First-principles data

Compound & Space group & System & Functional & Result \\
\hline
AcCuF$_{6}$(11-20) surface & R-3m, no. 166 & 10.7 Å thick film & HSE12 & computed bandgap 3.82 eV \\
TlNiGaF6 & P312 & neutral Ni interstitial, 27-atom cell & DFT (PBEsol) & total spin magnetic moment of the cell 6 Bohr magnetons; largest local magnetic moment (spin contribution) 1.625 Bohr magnetons \\